compound & symmetry & theory & remark & result \\
\hline
monoclinic C$_{4}$H$_{8}$F$_{2}$O$_{6}$Pb$_{2}$S$_{2}$ & No. 15 & r²SCAN+rVV10 & - & shear modulus 13.0 GPa; Young's modulus 35.3 GPa; Poisson ratio 0.36; density 4.24 g/cm³; hydrostatic bulk modulus 34.4 GPa; universal anisotropy index 1.4 \\
tetragonal BaPt$_{4}$Ga$_{4}$ & No. 137 & DFT (r2SCAN) & - & reflectance (450 nm) 52 %; reflectance (550 nm) 63 %; reflectance (633 nm) 63 %; reflectance (650 nm) 63 % \\
AlCrO3 & R-3 & DFT (r2SCAN) & - & Neel temperature 197 K; mean field temperature 406 K; Curie Weiss temperature -406 K; magnon bandwidth 73 meV; fastest magnon speed 22 km/s; slowest magnon speed 7.0 km/s \\
monoclinic Pr$_{2}$MgPtO$_{6}$ & No. 14 & DFT (r2SCAN) & 4f levels left out & computed least direct gap 2.60 eV; computed band gap with spin-orbit coupling 2.49 eV; computed least direct gap with spin-orbit coupling 2.49 eV \\
tetragonal Fr$_{2}$WOCl$_{5}$ & No. 107 & r²SCAN+U+rVV10 & - & electron effective mass 8.20 electron masses \\
tetragonal LaFeSiN & No. 129 & DFT (r2SCAN) & - & magnetic moment 0.48 μB per atom \\
monoclinic Sr$_{2}$La$_{2}$MgRu$_{3}$O$_{12}$ & No. 14 & DFT (r2SCAN) & - & mean Bader charge (Sr) 1.63 e; mean Bader charge (La) 2.14 e; mean Bader charge (Mg) 1.75 e; mean Bader charge (Ru) 1.82 e; mean Bader charge (O) -1.23 e \\
orthorhombic SrCu$_{2}$GaAl$_{2}$ & No. 63 & DFT (r2SCAN) & - & elastic constant (C11) 120 GPa; elastic constant (C12) 50.3 GPa; elastic constant (C13) 33.0 GPa; elastic constant (C22) 137 GPa; elastic constant (C23) 59.1 GPa; elastic constant (C33) 164 GPa \\